crystal; space group; case; method; remark; result
Hf8C5N3; R-3m; neutral C vacancy (site 2 of 3), 32-atom cell; HISS; -; density of states within about 0.4 eV of the Fermi level 0.177 states/eV per atom
Ta5NbN3; No. 146; point defect V_N^{0}, 36 atoms per supercell; r2SCAN+SOC; -; density of states within about 0.4 eV of the Fermi level 0.434 states/eV per atom
Ba4ScNb3O12; No. 229; point defect V_Nb^{0}, 40 atoms per supercell; DFT-PBEsol; -; density of states within about 0.4 eV of the Fermi level 0.177 states/eV per atom
ordered W0.5Mo0.5RhCo2; No. 38; point defect Re_Mo, on 1 of 4 sublattice sites; hybrid DFT (HSE06); -; "density of states within about 0.4 eV of the Fermi level 0.403 states/eV per atom; spin polarisation near the Fermi level 6.02 %; net spin moment of the cell 18.73 μB; largest spin moment on one atom 1.688 μB"
AuCuAg2; No. 123; -; r2SCAN+SOC; -; density of states within about 0.4 eV of the Fermi level 0.268 states/eV per atom
1T-VS2; -; point defect Al_V, dopant: Al, 25%; rVV10; -; "density of states within about 0.4 eV of the Fermi level 0.595 states/eV per atom; spin polarisation near the Fermi level 52.95 %; net spin moment of the cell 1.99 μB; largest spin moment on one atom 0.740 μB"
CaMgAg4; F-43m; -; DFT (LDA); -; density of states within about 0.4 eV of the Fermi level 0.483 states/eV per atom
FeNi2; No. 164; point defect V_Fe^{0}, 27 atoms per supercell; DFT (r2SCAN); -; "density of states within about 0.4 eV of the Fermi level 0.889 states/eV per atom; spin polarisation near the Fermi level -67.58 %; net spin moment of the cell 35.88 μB; largest spin moment on one atom 2.984 μB"
Ni9Si2Sb; No. 123; point defect Sb_Si^{0}, 48 atoms per supercell; HISS; doubtful: the average over energy may be far from the value at the Fermi level itself, and can even change the other way; density of states within about 0.4 eV of the Fermi level 0.290 states/eV per atom
HfTa3Si2; No. 42; -; hybrid DFT (HSE06); -; density of states within about 0.4 eV of the Fermi level 0.439 states/eV per atom
Ti2Te3; No. 148; -; r2SCAN+SOC; -; density of states within about 0.4 eV of the Fermi level 0.739 states/eV per atom
RuPt2CuAl2; P-4m2; neutral Al interstitial, 24-atom cell; DFT (r2SCAN); -; density of states within about 0.4 eV of the Fermi level 0.593 states/eV per atom